alpha2-GaTi3, ε_biax = -0.75% in the (0001) plane by PET-OMat-S (machine-learned potential) (remark: without LO-TO splitting) => top optical phonon 278 cm-1
Lu2O7Zr2 pyrochlore by DFT (PBEsol) (remark: without LO-TO splitting) => top optical phonon 774 cm-1
Ge3Si (R3m), ε_biax = -0.75% in the (0001) plane by DFT-LDA (remark: without LO-TO splitting) => top optical phonon 408 cm-1
WMoTe4 (P-6m2) by r2SCAN+D3(BJ)-ATM (remark: without LO-TO splitting) => top optical phonon 292 cm-1